First-principles data

crystal & system & method & result \\
\hline
polar orthorhombic ZrO$_{2}$ & $\mathrm{Ni_{Zr}}$ & r2SCAN & Bader charge of the Ni atom in charge state +2 1.53 e; Bader charge of the Ni atom in charge state +1 1.57 e; Bader charge of the Ni atom in charge state 0 1.55 e; Bader charge of the Ni atom in charge state -1 1.46 e; Bader charge of the Ni atom in charge state -2 1.33 e; Bader charge of the Ni atom in charge state -4 0.39 e \\
NiCl2(10-14) & top Ni atom (originally bonded to 5 Cl) carrying 1 I (the surface has 1 Cl fewer), 1.44 nm² cell & r2SCAN+rVV10 & Ni Bader charge 1.02 e; Δz(Ni), outward positive 0.07 Å; shortest Ni–surface bond length 2.30 Å; CN of Ni to the surface (remaining bonds, excluding ligands) 4 \\
adsorbate-free NiO(100) & top Ni atom (originally bonded to 5 O), 1.38 nm² cell & r2SCAN+rVV10 & Ni Bader charge 1.24 e; shortest Ni–surface bond length 2.05 Å \\